At the DFT-PBEsol level, a nanosheet of In5GaTe4Se2 shows an enthalpy of mixing from the two-dimensional end members In5GaSe6 and In5GaTe6 of the same structure type of 3.356 meV atom⁻¹.
According to SevenNet-0 (machine-learned potential), a nanosheet of In5GaTe5Se has an enthalpy of mixing from the two-dimensional end members In5GaSe6 and In5GaTe6 of the same structure type of 10.24 meV atom⁻¹.
At the LAK level, a nanosheet of In5GaTe2Se4 (remark: doubtful: it includes the strain energy of another functional's geometry) shows an enthalpy of mixing from the two-dimensional end members In5GaSe6 and In5GaTe6 of the same structure type of 11.12 meV atom⁻¹.